A surface Zn atom (bonded to O and 2 F, and to N of the adsorbate; 0.2 Å below the adsorbate-free surface's top heavy atom) beside intact adsorbed SiMe2(NMe2)2 on fluorinated w-ZnO(10-10), 11.9 F nm⁻² (0.75 nm⁻² coverage) was studied in r2SCAN ΔSCF on r2SCAN+rVV10 geometries (remark: its lab check passed, but had no case like this; the surface is metastable, as it has a lower form; its calibration, in a metal, may not carry over; a bond of the surface opens), where its Zn 2p3/2 BE (vs. E_vac of the adsorbate-free surface, one-point calibration to experiment) equals 1027.85 eV.